At the DFT (r2SCAN) level, the recoil ejection of ZnCl from the surface of rearranged form of amorphous InGaZnO4 with OH, then modified (added HCl: 5.2 per nm²) (kick along the outward normal to the group ZnCl as a whole, which has 1 Zn-O and 2 Zn-Cl bonds to the surface and whose Zn lies 1.47 Å below the highest atom, 1.16 nm² cell at 0 K) (remark: a learned potential made the glass) shows a d(Zn–O) for the bond to the surface before the kick of 1.95 angstrom, a mean zinc-chlorine bond length to the surface before the kick of 2.33 angstrom, a pre-kick Zn-Cl bond length in the group of 2.19 angstrom, an initial net Bader charge of the group of 0.55 e, a net Bader charge of the kicked zinc atom prior to recoil of 1.19 e and a pre-recoil average Bader net charge of the chlorine atoms bonded to it of -0.62 e.